DFT results

With GGA-PBEsol, we obtain for orthorhombic AgCu$_{2}$BiSe$_{4}$ (space group Fmm2) a density of states within about 0.4 eV of the Fermi level of 0.575 states/eV per atom. With HSEsol, we obtain for Pt$_{Co}$ (site 2 of 2) in monoclinic Co$_{6}$Hf$_{2}$ZrSi$_{6}$ (space group C2/m) (1 of 12 replaced) a density of states within about 0.4 eV of the Fermi level of 0.300 states/eV per atom.